Simulation summary

| Crystal | Space group | Case | Method | Result | observed |
|---|---|---|---|---|---|
| Cs3Co2Fe3O10 | No. 18 | - | r²SCAN linear response, Monte Carlo | Néel temperature from linear-response theory 1200 K | - |
| ordered In0.5Al0.5F3 | No. 74 | - | r2SCAN meta-GGA | density 3.06 g/cc; formation energy with respect to competing phases 24 meV atom⁻¹; E_coh per atom 4.72 eV/atom | - |
| vacancy-ordered double perovskite K2TiCl6 | Fm-3m | - | r2SCAN meta-GGA | density 2.38 g/cc; formation energy with respect to competing phases -66 meV atom⁻¹; E_coh per atom 3.66 eV/atom | density = 2.4 g/cm³ (298 K) |
| lithium zinc thiophosphate (LiZnPS4) | No. 82 | - | r2SCAN meta-GGA | modulus of elasticity in shear 17 GPa; Young's modulus 43 GPa | - |
| CoF3·2H2O | No. 12 | - | r²SCAN+rVV10 | density 2.81 g/cc; formation energy with respect to competing phases 15 meV atom⁻¹; E_coh per atom 3.80 eV/atom | - |
| CoFeO(AsO4) | C2/c | - | PBE+U | max. atomic moment 3.86 Bohr magnetons; magnetization 0.00 T; energetic preference for ferromagnetism over the lowest-lying alternative ordering -80 meV per magnetic atom | - |
| BaTh2S5 | No. 140 | - | r2SCAN meta-GGA | density 6.11 g/cc; E_coh per atom 5.92 eV/atom | - |
| SmScSi | P4/nmm | - | GGA-PBE | density 5.21 g/cc; DOS at E_F 1.02 per eV per atom | - |
| ordered W0.5Mo0.5B | No. 38 | - | r2SCAN meta-GGA | atomic volume 10.3 Å³/atom | - |
| Y4CI5 | No. 12 | - | r²SCAN+D4 | magnetic moment per atom 0.00 μB/atom | - |
| Zn2CoMnO4 | No. 6 | - | r²SCAN+U+rVV10 | density 5.29 g/cc; formation energy with respect to competing phases 29 meV atom⁻¹ | - |
| MnPt3Zn2 | No. 123 | - | GGA-PBE | ΔH_f -0.53 eV/atom | - |
| LaNiC2 | I41md | - | r2SCAN meta-GGA | density 6.45 g/cc; formation energy with respect to competing phases 119 meV atom⁻¹; E_coh per atom 6.18 eV/atom; DOS at E_F 0.54 per eV per atom | - |
| Cs3VSe4 | No. 62 | - | r²SCAN+rVV10 | ΔE for loss of solid elemental Se 1.71 eV per Se atom; weight loss as selenium in the first decomposition step 15.5 % | - |
| LaPdSb | No. 194 | no spin | r2SCAN meta-GGA | B_0 85 GPa | - |
| Li2CaRu3P3 | No. 129 | - | GGA-PBEsol | magnetic moment per atom 0.00 μB/atom | - |